Simulation summary

With HSE06+D3(BJ), we obtain for tetragonal Zr$_{4}$O$_{4}$TeS$_{3}$ [I4mm] an optical absorption threshold at 10 per micron of 2.805 eV, a reflectance (589 nm) of 25.87 %, a 589 nm refractive index of 3.067, an optical constant k at λ = 589 nm of 0.093, a 193 nm refractive index of 2.261 and an optical constant k at λ = 193 nm of 1.839.

Calculations on SbInO3 [Pnma] with MS-PBEl yield an optical absorption threshold at 10 per micron of 2.724 eV, a reflectance (589 nm) of 20.81 %, a 589 nm refractive index of 2.677, an optical constant k at λ = 589 nm of 0.008, a 193 nm refractive index of 2.243 and an optical constant k at λ = 193 nm of 1.562.

With SCAN+rVV10, we obtain for trigonal MgAl$_{2}$SnO$_{6}$ [P$\bar{3}$m1] (at 4.5 GPa) an optical absorption threshold at 10 per micron of 5.505 eV, a reflectance (589 nm) of 9.122 %, a 589 nm refractive index of 1.856, an optical constant k at λ = 589 nm of 0.111, a 193 nm refractive index of 1.996 and an optical constant k at λ = 193 nm of 0.316.

Calculations on Zn3InAlSe6 [R3] (+3% biaxial strain in the (0001) plane) with PBEsol yield an optical absorption threshold at 10 per micron of 2.673 eV, a reflectance (589 nm) of 26.41 %, a 589 nm refractive index of 3.097, an optical constant k at λ = 589 nm of 0.221, a 193 nm refractive index of 1.934 and an optical constant k at λ = 193 nm of 2.258.

With HSE06, we obtain for Mg2SnSiAs4 [I-4] (-2% biaxial strain in the (100) plane) an optical absorption threshold at 10 per micron of 2.687 eV, a reflectance (589 nm) of 29.45 %, a 589 nm refractive index of 3.372, an optical constant k at λ = 589 nm of 0.063, a 193 nm refractive index of 1.794 and an optical constant k at λ = 193 nm of 2.385.

With TASK, we obtain for tetragonal ordered Sr$_{0.5}$Ca$_{0.5}$ZnCl$_{4}$ [I$\bar{4}$] an optical absorption threshold at 10 per micron of 6.895 eV, a reflectance (589 nm) of 6.568 %, a 589 nm refractive index of 1.689, an optical constant k at λ = 589 nm of 0.000, a 193 nm refractive index of 2.013 and an optical constant k at λ = 193 nm of 0.001.

With PBEsol0, we obtain for tetragonal ordered PbZnSe$_{0.5}$Te$_{1.5}$ [P$\bar{4}$m2] (on the lattice of Cd2Zn2SeTe3) an optical absorption threshold at 10 per micron of 2.369 eV, a reflectance (589 nm) of 31.44 %, a 589 nm refractive index of 3.547, an optical constant k at λ = 589 nm of 0.139, a 193 nm refractive index of 2.024 and an optical constant k at λ = 193 nm of 2.573.

Calculations on cubic GeTe [Fm$\bar{3}$m] with rev-vdW-DF2 yield an optical absorption threshold at 10 per micron of 0.642 eV, a reflectance (589 nm) of 82.45 %, a 589 nm refractive index of 2.543, an optical constant k at λ = 589 nm of 6.738, a 193 nm refractive index of 1.857 and an optical constant k at λ = 193 nm of 2.187. In the lab, GeTe (R3m) shows a refractive index of 6 (polycrystal, 298 K, zero-frequency limit, electronic part only).

Calculations on Au2ZnSnS4 [I-42m] with AK13 yield an optical absorption threshold at 10 per micron of 1.485 eV, a reflectance (589 nm) of 21.70 %, a 589 nm refractive index of 2.497, an optical constant k at λ = 589 nm of 0.727, a 193 nm refractive index of 2.261 and an optical constant k at λ = 193 nm of 1.207.

Calculations on beta-AgAlO$_{2}$ (+0.5% biaxial strain in the (001) plane) with PBEsol yield an optical absorption threshold at 10 per micron of 3.575 eV, a reflectance (589 nm) of 13.58 %, a 589 nm refractive index of 2.150, an optical constant k at λ = 589 nm of 0.168, a 193 nm refractive index of 2.090 and an optical constant k at λ = 193 nm of 0.885.

Calculations on tetragonal Ba$_{2}$Pb$_{4}$TiO$_{8}$ [I4/mmm] with DD-r²SCANH yield an optical absorption threshold at 10 per micron of 2.788 eV, a reflectance (589 nm) of 22.44 %, a 589 nm refractive index of 2.794, an optical constant k at λ = 589 nm of 0.124, a 193 nm refractive index of 1.913 and an optical constant k at λ = 193 nm of 1.331.

With PBEsol, we obtain for CdTiO3 [Pnma] (-1.6% uniaxial strain along [001]) an optical absorption threshold at 10 per micron of 2.610 eV, a reflectance (589 nm) of 26.52 %, a 589 nm refractive index of 3.123, an optical constant k at λ = 589 nm of 0.000, a 193 nm refractive index of 2.022 and an optical constant k at λ = 193 nm of 1.227.

Calculations on TaVP2O10 [P4mm] (at 4 GPa) with DD-RSH-CAM yield an optical absorption threshold at 10 per micron of 4.904 eV, a reflectance (589 nm) of 10.10 %, a 589 nm refractive index of 1.932, an optical constant k at λ = 589 nm of 0.000, a 193 nm refractive index of 2.200 and an optical constant k at λ = 193 nm of 0.770.

With HSE06, we obtain for monoclinic As$_{3}$AuO$_{6}$ [C2/m] (at 2 GPa) an optical absorption threshold at 10 per micron of 3.886 eV, a reflectance (589 nm) of 14.66 %, a 589 nm refractive index of 2.241, an optical constant k at λ = 589 nm of 0.000, a 193 nm refractive index of 2.251 and an optical constant k at λ = 193 nm of 1.018.

Calculations on trigonal SrSbAsO$_{6}$ [P$\bar{3}$1m] with HSEsol yield an optical absorption threshold at 10 per micron of 5.433 eV, a reflectance (589 nm) of 8.155 %, a 589 nm refractive index of 1.800, an optical constant k at λ = 589 nm of 0.000, a 193 nm refractive index of 2.038 and an optical constant k at λ = 193 nm of 0.403.

With evGW@r²SCAN, we obtain for Li8SnGeO8 [Amm2] (+1.5% shear strain between [010] and [001]) an optical absorption threshold at 10 per micron of 7.120 eV, a reflectance (589 nm) of 5.460 %, a 589 nm refractive index of 1.610, an optical constant k at λ = 589 nm of 0.000, a 193 nm refractive index of 1.828 and an optical constant k at λ = 193 nm of 0.000.

Calculations on β-GaSe [P6$_{3}$/mmc] (+0.5% uniaxial strain along [0001]) with TASK yield an optical absorption threshold at 10 per micron of 3.864 eV, a reflectance (589 nm) of 19.72 %, a 589 nm refractive index of 2.598, an optical constant k at λ = 589 nm of 0.000, a 193 nm refractive index of 1.833 and an optical constant k at λ = 193 nm of 1.863. In the lab, unstrained GaSe (phase not stated) shows a refractive index of 2.6 (mid-infrared).

With TASK, we obtain for monoclinic CdNb$_{2}$O$_{6}$ [C2/m] (-3.6% biaxial strain in the (001) plane) an optical absorption threshold at 10 per micron of 5.082 eV, a reflectance (589 nm) of 12.49 %, a 589 nm refractive index of 2.093, an optical constant k at λ = 589 nm of 0.000, a 193 nm refractive index of 2.453 and an optical constant k at λ = 193 nm of 1.276.

Calculations on tetragonal AgAlGeS$_{4}$ [I$\bar{4}$] (-1% uniaxial strain along [001]) with TASK yield an optical absorption threshold at 10 per micron of 3.483 eV, a reflectance (589 nm) of 16.31 %, a 589 nm refractive index of 2.355, an optical constant k at λ = 589 nm of 0.000, a 193 nm refractive index of 2.626 and an optical constant k at λ = 193 nm of 1.457.

With rSCAN, we obtain for rhombohedral YBO$_{3}$ [R$\bar{3}$c] an optical absorption threshold at 10 per micron of 6.805 eV, a reflectance (589 nm) of 8.245 %, a 589 nm refractive index of 1.806, an optical constant k at λ = 589 nm of 0.000, a 193 nm refractive index of 2.281 and an optical constant k at λ = 193 nm of 0.054.

Calculations on monoclinic Zn$_{4}$PbGeO$_{8}$ [C2/m] with r2SCAN yield an optical absorption threshold at 10 per micron of 3.103 eV, a reflectance (589 nm) of 15.67 %, a 589 nm refractive index of 2.299, an optical constant k at λ = 589 nm of 0.142, a 193 nm refractive index of 2.077 and an optical constant k at λ = 193 nm of 0.619.

Calculations on tetragonal K$_{2}$MgCl$_{2}$I$_{2}$ [I4/mmm] (at 2 GPa) with MN12-SX yield an optical absorption threshold at 10 per micron of 6.351 eV, a reflectance (589 nm) of 8.450 %, a 589 nm refractive index of 1.820, an optical constant k at λ = 589 nm of 0.000, a 193 nm refractive index of 2.433 and an optical constant k at λ = 193 nm of 0.170.

With LC-ωPBE, we obtain for orthorhombic LuAlTa$_{2}$N$_{4}$O$_{2}$ [Fmm2] an optical absorption threshold at 10 per micron of 6.404 eV, a reflectance (589 nm) of 14.94 %, a 589 nm refractive index of 2.260, an optical constant k at λ = 589 nm of 0.000, a 193 nm refractive index of 2.875 and an optical constant k at λ = 193 nm of 0.158.

Calculations on orthorhombic Fr$_{3}$CsBrCl$_{3}$ [Amm2] with r2SCAN yield an optical absorption threshold at 10 per micron of 5.760 eV, a reflectance (589 nm) of 5.925 %, a 589 nm refractive index of 1.643, an optical constant k at λ = 589 nm of 0.000, a 193 nm refractive index of 2.020 and an optical constant k at λ = 193 nm of 0.324.